Calculated properties

r2SCAN+rVV10 run on Ge₀.₅Y₀.₅Te (space group Fm3̄m), chemically disordered alloy (remark: The cell didn't keep the structure that is given, since its atoms moved up to 1.8 Å from their sites, so its values are those of a distorted form) finished: V/N = 29.8 A^3/atom
r2SCAN with HSE06 band edges run on CdAl4As4Se (space group R3m), Al on Cd's site, in the growth that favours it most finished: E_form (E_F at midgap) = 0.07 eV